HSE06+D3 gives C6H3Br3 (C2/c, No. 15) a mean first-shell distance at the Br site of 1.876 Å. r2SCAN+D3(BJ) predicts that C6F4Br2 (P21/c, No. 14) has a mean first-shell distance at the Br site of 1.868 Å.